1. tetragonal TaAs (#109), freestanding 0.59 nm thick membrane with (001) surface orientation, made, thickness: 4 atomic layers, termination: asymmetric (Ta on top), top-side adsorbate: ordered F at 8.4 atoms/nm², temperature: 300 K, transport axis: in-plane <100> with the lower conductance: r²SCAN (remark: not checked against measurements; for the clean film: magnetic here, unlike the bulk, perhaps spuriously) ballistic conductance ratio G/G_clean (same crystallographic direction) 0.845